Within r²SCAN+rVV10, TiRu2P3 in R-3m, No. 166 is found to have a density of 6.50 g/cm³, an energy above competing phases of 305 meV/atom, a cohesive energy of 5.43 eV/atom and a states at Fermi level of 0.77 per eV per atom.

NdCoSb2 in P4/nmm, No. 129 was studied in DFT (r2SCAN), where its density equals 7.83 g/cm³, its energy above competing phases equals 87 meV/atom and its states at Fermi level equals 0.39 per eV per atom.

Mo2TeS7 in P1, No. 1 was studied in hybrid DFT (HSE06), where its calculated band gap equals 1.73 eV.

Within DFT (r2SCAN), IrCu2Ag in P4/nmm, No. 129 is found to have a formation energy of 0.03 eV/atom.

Within G₀W₀@r²SCAN, wurtzite MgTe in P63mc, No. 186 is found to have a calculated excess of the least direct gap over the band gap by G0W0, before the exciton of 0.00 eV.

Nb3N2 in P6322 was studied in DFT (r2SCAN), where its formation energy equals -0.95 eV/atom.

Within r²SCAN+U, MnTe6O13 in R-3, No. 148 is found to have a formation energy of -1.27 eV/atom.

LiMgHf2Ir2AlSn in R3m was studied in r²SCANh, where its net magnetic moment equals 0.00 μB/atom.

Within DFT (r2SCAN), Mo3C2H in P-6m2, No. 187 is found to have a formation energy of -0.11 eV/atom.

La3Cu2InO9 in P-3c1, No. 165 was studied in r²SCAN+U, where its formation energy equals -2.42 eV/atom.

Ni2VGe in P63/mmc, No. 194 was studied in DFT (PBEsol), where its shear modulus equals 80 GPa and its Young's modulus equals 212 GPa.

Ti2SnO5 in P21/c, No. 14 was studied in r²SCAN+rVV10, where its density equals 5.01 g/cm³, its energy above competing phases equals 23 meV/atom and its cohesive energy equals 6.32 eV/atom.

Within r²SCAN+U, Cu3NiO6 in R3, No. 146 is found to have a density of 6.15 g/cm³ and a states at Fermi level of 0.274 per eV per atom.

MgBeSi2 in P42/nmc, No. 137 was studied in DFT (r2SCAN), where its bulk modulus equals 79 GPa.

Within DFT (r2SCAN), Na2NiCoO4(110) in Imma, No. 74 is found to have a work function of 3.95 eV.

Within DFT (r2SCAN), V5Ru2Pt3 in P2/m, No. 10 is found to have a largest atomic moment of 1.47 μB, a magnetisation of 0.00 T, a size of the spin polarisation at Fermi level of 10 % and a lead of parallel spins over the best other order of -87 meV per magnetic atom.

Hf5ZrNb2Mn11 in Pm, No. 6 was studied in DFT (r2SCAN), where its shear modulus equals 81 GPa and its Young's modulus equals 191 GPa.

Mg2Ta2O5 in R-3, No. 148 (non-spin-polarized) was studied in DFT (r2SCAN), where its volume equals 11.2 Å³/atom.

Within r²SCAN+rVV10, Cs2HgS2 in C2/m, No. 12 is found to have a shear modulus of 5 GPa and a Young's modulus of 14 GPa.

Within DFT (r2SCAN), RbFeMoO5 in P21 is found to have a formation energy of -2.01 eV/atom.

LuMnF6 in I4/mmm, No. 139 was studied in a test of r²SCAN+U's magnetic order (no splitting calculated) (remark: not an altermagnet), where its mean altermagnetic splitting in HSE06 equals 0.000 eV.

Within r²SCAN+rVV10, CrHfO5 in C2/m, No. 12 is found to have a formation energy of -2.60 eV/atom.

Within r²SCAN+rVV10, Mo2S5 in C2/m, No. 12 is found to have a formation energy of -0.83 eV/atom.

K12Ti13Te26 in R-3, No. 148 was studied in DFT (PBEsol), where its formation energy equals -0.83 eV/atom.